Within hybrid DFT (HSE06), the PbF3 (001) surface (No. 225) (9.0 Å thick layer) is found to have a calculated band gap of 4.09 eV. Within r2SCAN+rVV10, O-site N (NO) (site 2 of 2) in Fe2Ba3O5Te (No. 123) (1 out of 15) (remark: not the ground state; doubtful: the cells may differ in a second way, such as a distortion that only some of them made, so their differences needn't come from the stated change) is found to have an average DOS within approximately ±0.4 eV of the Fermi level of 0.268 states/eV per atom and a spin polarisation of the electronic states near the Fermi level of -40.26 %. The (100) surface of Zr2Al3 (Fdd2) (4.8 Å film) was studied in DFT-PBEsol, where its average DOS within approximately ±0.2 eV of the Fermi level equals 0.952 states/eV per atom. A neutral Te interstitial in Zn4SeTe3 (P-43m) (32-atom cell, from the pure elements) was studied in DFT (LDA) (remark: doubtful: it includes the strain energy of another functional's geometry), where its defect formation energy equals 1.74 eV. The (100) surface of YCuO3 (Pnma) (12.4 Å film) was studied in DFT (r2SCAN), where its electron affinity equals 5.61 eV. Zn2CdSe2Te (No. 8) was studied in MS0, where its calculated widest band gap in the vicinity of the Fermi level equals 1.182 eV and its calculated E_LUMO − E_HOMO equals 1.182 eV. Ta2ZrN (No. 129) was studied in DFT-PBEsol, where its average DOS within approximately ±0.4 eV of the Fermi level equals 0.649 states/eV per atom. Au2GeSb (No. 166) was studied in hybrid DFT (HSE06) (remark: doubtful: it includes the strain energy of another functional's geometry), where its E_form equals 0.11 eV/atom. A (111) film of Ti3Te (about 7 Å thick, with Zr for the outermost Ti) was studied in DFT-PBEsol, where its electron work function equals 4.01 eV. the NbSrO3 (11-20) surface (No. 167) (8.5 Å thick layer) was studied in hybrid DFT (HSE06), where its calculated band gap equals 0.00 eV. Within MACE-MPA-0 (machine-learned potential), Fe-site Co (CoFe) in ZnFe2Hf2 (No. 127) (1 out of 12) is found to have a substitution energy E_sub of -0.28 eV. Y-site Sc (ScY) in AgYMg2 (No. 63) (1 out of 8) was studied in hybrid DFT (HSE06), where its substitution energy E_sub equals 0.46 eV.